First-principles data

We ran optB86b-vdW on an antiparallel bilayer of GaSe-type AlSe on GaSe midway between AbbA BaaB and AbbA CbbC stacking (sites lettered from the bottom, anions in capitals, strained to a common lattice) (remark: not checked against measurements; sensitive to the choice of valence shells) and found that its E_rel vs. AbbA BaaB stacking is 12.98 meV per unit cell and its vertical distance between the nearest atomic planes of adjacent layers is 3.365 angstrom. When a cadmium–tellurium divacancy in cadmium telluride (charge 0, atom: Cd with 4 Te at 2.79 to 2.87 Å, 4.5 Å from the defect) is calculated with HSE06 ΔSCF on r²SCAN geometries (remark: such values missed their lab check, which had only other elements), the ΔE_B(Cd 3d) relative to the perfect crystal is -0.26 eV. When polar o-HfO2 with 6.25% of the cations replaced by Gd and 1.56% of the O sites left vacant as compensation ((111) film at +3% biaxial strain, one quasi-random Hf30Gd2O63 cell, uniform polarization reversal through the tetragonal structure) is calculated with r²SCAN (remark: the same calculation in r2SCAN+rVV10 missed its lab check; the tetragonal structure is no minimum here, so the path may pass by others; real films switch at far lower fields), the intrinsic E_c from the steepest slope of the path (forward) is 16.8 MV/cm and the intrinsic E_c from the steepest slope of the path (backward) is 3.6 MV/cm. We ran PBEsol on a single Bi adatom on bare MgO(100) (unreacted with the surface) (remark: the same calculation in r2SCAN+rVV10 missed its lab check) and found that its adatom adsorption energy vs. free atom, sign chosen so that positive means bound is 0.54 eV.